Simulation summary

| Compound | Space group | Case | Functional | M_tot(with vacancy) − M_tot(pristine) [Bohr magnetons] |
|---|---|---|---|---|
| orthorhombic silver gallium disulfide (AgGaS2) | Pna2_1 | point defect V_Ag^{×} | r²SCAN | 0.00 |
| tetragonal CaBe2N2 | I4/mcm | point defect V_N^{×} | r²SCAN | 1 |
| YCrO3 | Pnma | neutral Cr vacancy | r²SCAN+U | 0.00 |
| Ba2IrO4 | I4/mmm | neutral O vacancy | r²SCAN | 2.16 |
| hexagonal ScTaN2 | P6_3/mmc | point defect V_N^{×} | r²SCAN | 0.00 |
| wolframite-type manganese(II) molybdate | - | point defect V_Mn^{×} | r²SCAN+U | 7 |
| monoclinic Cu2HgSnTeS3 | Cm | point defect V_Te^{×} | r²SCAN | 0.00 |
| orthorhombic Sr2CaAg | Pnma | point defect V_Sr^{×} | r²SCAN | 0.00 |
| rhombohedral BiFe(BO3)2 | R-3 | point defect V_O^{×} | r²SCAN+U | 0.00 |
| UMoC2 | Pnma | neutral C vacancy | r²SCAN | 1.33 |
| Ag3SbS4 | Pmn21 | neutral Ag vacancy | r²SCAN | 0.00 |
| monoclinic Ca2Co3O8 | C2/m | point defect V_O^{×} | r²SCAN | 2 |
| rhombohedral BiGeTe3 | R-3 | point defect V_Te^{×} | r²SCAN+rVV10 | 0.00 |
| LiNbO3-type ZnTiO3 | R3c | neutral Zn vacancy | r²SCAN | 1.36 |
| CaCu2O2 | I41/amd | neutral O vacancy | r²SCAN | 0.00 |
| rhombohedral Mg2MnWO6 | R3 | point defect V_O^{×} | r²SCAN+U | 0.00 |
| orthorhombic Zr3WN6 | Cmc2_1 | point defect V_W^{×} | r²SCAN+rVV10 | 0.00 |
| orthorhombic ScAlGe | Cmcm | point defect V_Sc^{×} | r²SCAN | 0.00 |
| hexagonal V4GaSnC2 | P-6m2 | point defect Vac_Ga^{×} | r²SCAN | 0.06 |
| tetragonal CdBe4Te5 | I-4m2 | point defect V_Te^{×} | r²SCAN+rVV10 | 0.00 |
| Sr2Bi2S5 | P-3m1 | neutral S vacancy | r²SCAN+rVV10 | 0.00 |
| stannite-type Cu2ZnSiTe4 | - | point defect V_Te^{×} | HSE06 | 0.00 |
| tetragonal UPt8 | I4/mmm | point defect V_Pt^{×} | r²SCAN | 0.00 |
| cubic Mg3ZnSe4 | P-43m | point defect V_Se^{×} | HSE06 | 0.00 |
| MgB2O4 | Pbcn | neutral B vacancy | r²SCAN | 1 |
| La2CoPtO6 | P21/c | neutral O vacancy | r²SCAN+U | 0.00 |
| orthorhombic Na2BeSiO4 | Pca2_1 | point defect V_O^{×} | r²SCAN | 0.00 |
| orthorhombic chromous orthosilicate (Cr2SiO4) | Fddd | point defect V_Si^{×} | r²SCAN | 0.00 |
| LiNbO3-type lithium osmate | - | point defect V_O^{×} | r²SCAN | 0.00 |
| monoclinic SrLaFeSnO6 | Pc | point defect V_O^{×} | r²SCAN+U | 0.00 |
| triclinic Li6Mn2O7 | P-1 | point defect V_Li^{×} | r²SCAN | 1 |
| Ta4Nb2C5 | C2/m | neutral Ta vacancy | r²SCAN | 0.00 |